Simulation summary

Q: What does DFT-HSE06 give for trigonal CoAuCu4Sn6 (space group No. 164) (at 20 GPa)?
A: The density of states within about 0.4 eV of the Fermi level is 0.251 states/eV per atom.

Task: estimate the r²SCAN+D3(BJ)-ATM result for Sc6As4TeS (space group C2/m) (+2% uniaxial strain along [001]).
Answer: density of states within about 0.4 eV of the Fermi level 0.346 states/eV per atom, energy relative to the unstrained cell 3.553 meV/atom and uniaxial stress, positive in tension 2.752 GPa

Task: estimate the DFT-r2SCAN result for Sc6Zn5In (space group Cmmm).
Answer: density of states within about 0.4 eV of the Fermi level 0.696 states/eV per atom

Task: estimate the AM05 result for TaNb2Ni2Al7 (space group Cm) (at 16 GPa).
Answer: density of states within about 0.4 eV of the Fermi level 0.556 states/eV per atom